DFT results

crystal	case	theory	remark	bond length d(Zn-C) [Å]	minimum adsorbate–substrate bond length d(Zn–Ta) [Å]	longest Zn–Ta bond length to the surface [Å]	height z (z = 0 at the top heavy atom of the adsorbate-free surface) [Å]
bare Ta(110)	Zn atom (in C2H5Zn; bonded to C, and to 3 Ta of the surface) of reacted ZnEt2 (split into C2H5Zn (on Ta) and C2H5 (on Ta)), coverage 0.81 per nm²	r2SCAN+rVV10	other products may be lower	1.96	2.81	2.88	2.2